Calculated properties

PBEsol predicts that CsRb₂ReO₄ [#82] has a bulk modulus of 29 GPa.
BEEF-vdW predicts that MgScPt [#63] has a bulk modulus of 92 GPa.
PET-OMAD-S (machine-learned potential) gives ScTiAg [P4/nmm] a bulk modulus of 88 GPa.
PBEsol gives Mo₈Al₃B [#89] a bulk modulus of 224 GPa.
MACE-MPA-0 (machine-learned potential) gives Ti₆Mn₃Tl₂In [#65] a bulk modulus of 94 GPa.
PET-MAD-S 1.6+D3(BJ) (machine-learned potential) gives NaYSeTe [#160] a bulk modulus of 37 GPa.
PET-MAD-S 1.6+D3(BJ) (machine-learned potential) predicts that HgZnSTe [I212121] has a bulk modulus of 54 GPa.
PET-MAD-S 1.6 (machine-learned potential) predicts that Au₃TaSe₄ [#215] has a bulk modulus of 44 GPa.
rVV10 predicts that CaMgSbI [#166] has a bulk modulus of 25 GPa.
PBEsol gives KMg₄As₃ [#166] a bulk modulus of 37 GPa.
HSE06 gives CaMgGe [#194] a bulk modulus of 43 GPa.
GAM predicts that Cs4RbAgO2Te [P4/mmm] has a bulk modulus of 16 GPa.
MACE-MPA-0 (machine-learned potential) predicts that Zn₄TaPN₆ [#8] has a bulk modulus of 144 GPa.
PET-OMAD-S (machine-learned potential) predicts that MgLiCuSnSe₄ [#82] has a bulk modulus of 44 GPa.
PBEsol gives TaNbPt₂Pd₈ [#12] a bulk modulus of 225 GPa.
r2SCAN gives V₁₀AgAu [#12] a bulk modulus of 191 GPa.
PBEsol predicts that Al2In [C2/m] has a bulk modulus of 59 GPa.
PBEsol gives CdMg₂S₃ [#119] a bulk modulus of 59 GPa.
MACE-MPA-0 (machine-learned potential) gives Zr2VW [R-3m] a bulk modulus of 126 GPa.
PBEsol gives GaVO₄ [#88] a bulk modulus of 45 GPa.
PBEsol predicts that BaNiLiGa [#160] has a bulk modulus of 41 GPa.
PBEsol gives Sc₅AgS₈ [#216] a bulk modulus of 78 GPa.
PBEsol predicts that ZnAlBS₄ [#82] has a bulk modulus of 65 GPa.
SevenNet-0 (machine-learned potential) gives Al5SbAs4 [Immm] a bulk modulus of 71 GPa.
PBEsol predicts that YScCu₂O₄ [#164] has a bulk modulus of 136 GPa.
MACE-MPA-0 (machine-learned potential) predicts that Ru2GeSi [Fm-3m] has a bulk modulus of 289 GPa.
MACE-MPA-0 (machine-learned potential) predicts that Ba₂MgAs₂ [#36] has a bulk modulus of 33 GPa.
vdW-DF-cx gives CuHf₂Bi₃ [#115] a bulk modulus of 91 GPa.
r2SCAN gives La₂AsTe [#123] a bulk modulus of 65 GPa.
PBEsol gives LaCuAlSi2 [I-4m2] a bulk modulus of 101 GPa.
PET-OMat-S (machine-learned potential) predicts that Ga₂AlNSb₂ [#44] has a bulk modulus of 67 GPa.
PET-MAD-S 1.6 (machine-learned potential) predicts that BaCdGa₂Al [#119] has a bulk modulus of 50 GPa.